First-principles data

| compound | symmetry | functional | V/N [Å³ per atom] |
|---|---|---|---|
| Mg2CrB6 | Pbam, no. 55 | DFT-r2SCAN | 9.2 |
| Tl2Mn3F8 | C2/m | r2SCAN+U | 17.7 |
| Mn3Ir | Cmcm, no. 63 | DFT-r2SCAN | 14.0 |
| PbCdI2Br2 | C2/m, no. 12 | r2SCAN+rVV10 | 35.7 |